DFT results

[r2SCAN+U] Cr3 La5 O18 Tc3 (space group P1): formation energy = -2.86 eV/atom
[HSEsol] vacancy-ordered double perovskite rubidium hexabromopalladate(IV): formation energy = -1.10 eV/atom
[r2SCAN+rVV10] RbAgHg2I6 (space group P1): formation energy = -0.59 eV/atom
[r2SCAN] NaTa3O8 (space group I-4): formation energy = -2.87 eV/atom
[PBE] Na1 Sn1 Y1 (space group P63/mmc): formation energy = -0.50 eV/atom
[PBE] Mg2BeF6 (space group P21): formation energy = -3.38 eV/atom
[r2SCAN] Al2 Ge2 K1 (space group Pnma): formation energy = -0.15 eV/atom
[r2SCAN] Al1 Ga1 Li2 Te4 (space group I-4): formation energy = -0.80 eV/atom
[r2SCAN+U] Ba2 Co2 O5 (space group C2/c): formation energy = -2.02 eV/atom
[PBE] Cu1 Rb2 S4 Ta1 (space group Fddd): formation energy = -1.12 eV/atom
[PBE] Ba3 O9 Y4 (space group R3): formation energy = -3.19 eV/atom
[r2SCAN+U] K2 Mo2 Ni1 O8 (space group Cmce): formation energy = -2.00 eV/atom
[r2SCAN+rVV10] Cu2HgCl4 (space group I-42m): formation energy = -0.67 eV/atom
[r2SCAN] ScAl2 (space group P63/mmc): formation energy = -0.52 eV/atom; vs lab value: ScAl2 (Fd-3m): formation enthalpy = -141.6 kJ/mol, or -0.4892 eV/atom (reaction calorimetry)
[PBE] Sb3 Ti3 Zn1 Zr2 (space group P63/mcm): formation energy = -0.55 eV/atom
[r2SCAN+U] Co1 Na3 O4 (space group Pmn21): formation energy = -1.29 eV/atom
[HSE06] In1 O6 Sr2 Ta1 (space group Fm-3m): formation energy = -2.73 eV/atom
[r2SCAN] Ge1 Ni1 Se1 (space group Pca21): formation energy = -0.30 eV/atom
[r2SCAN] Fe1 Mn1 Pt2 (space group I4/mmm): formation energy = -0.51 eV/atom
[PBE] B1 S1 Ti2 (space group P63/mmc), spin polarisation off: formation energy = -1.10 eV/atom
[r2SCAN+D4] Bi3 Li1 Rh1 (space group I23): formation energy = -0.15 eV/atom
[r2SCAN] CuGe2N3 (space group Cmc21): formation energy = -0.02 eV/atom
[r2SCAN] Cu1 Mn4 V5 (space group P4/mmm): formation energy = -0.11 eV/atom
[r2SCAN] W3B (space group Pnma), no spin: formation energy = -0.10 eV/atom